r²SCAN run on ruthenium impurity at the CSL Σ9 (114)[1-10] symmetric tilt boundary in fcc copper, replacing the least crowded copper atom, one solute atom for every 1.08 nm² (remark: this method missed its lab check) finished: segregation energy relative to a substitutional site in bulk Cu (negative = favorable segregation) = -0.22 eV